compound & system & functional & remark & Fermi level at the +1/0 charge-state crossover, relative to the monolayer WSe2 VBM [eV] \\
\hline
a Se vacancy with added H near the interface of amorphous HfO2 on monolayer WSe2 & 1.6 Å into the monolayer WSe2 from interface 1 & TASK & one site in one model; the passivant doesn't stay bonded at the defect; its depth differs with its charge; the same calculation in HSE06 missed its lab check & 0.19 \\